formula, space group, functional, remark, result
InAg2Mg, "Fm-3m, no. 225", PBEsol + Boltzmann transport, the same calculation in r2SCAN missed its lab check; the lattice has imaginary phonons at 295 K in one or more functionals, "carrier mean free path of the electrons at 295 K, as the ρλ product over the electron-phonon resistivity 18.7 nm; current-weighted average mean free path of electrons at 295 K 21.7 nm"
B19 MoIr, Pmma, RPBE + Boltzmann transport, the same calculation in r2SCAN missed its lab check; the phonons aren't converged, "a-axis electron mean free path at 295 K, ρλ/ρph 5.67 nm; b-axis electron mean free path at 295 K, ρλ/ρph 5.39 nm; electron mean free path λ along c at 295 K, from the ρλ product and the phonon-limited resistivity 7.16 nm; λe along a (current-weighted, T = 295 K) 7.01 nm; electron mean free path along [010], weighted by contribution to the current, at 295 K 6.50 nm; electron mean free path along [001], weighted by contribution to the current, at 295 K 7.77 nm"
Ga3Lu, "Pm-3m, no. 221", RPBE + Boltzmann transport, the same calculation in r2SCAN missed its lab check, "carrier mean free path of the electrons at 295 K, as the ρλ product over the electron-phonon resistivity 6.67 nm; current-weighted average mean free path of electrons at 295 K 7.38 nm"
Re3N, "P-6m2, no. 187", r2SCAN + Boltzmann transport, this method missed its lab check, "a-axis electron mean free path at 295 K, ρλ/ρph 6.22 nm; electron mean free path λ along c at 295 K, from the ρλ product and the phonon-limited resistivity 5.76 nm; λe along a (current-weighted, T = 295 K) 6.85 nm; electron mean free path along [001], weighted by contribution to the current, at 295 K 6.00 nm"